[SG4] ordered In0.4Al0.6As0.4Sb0.6 (No. 160): average volume per atom = 28.6 Å3/atom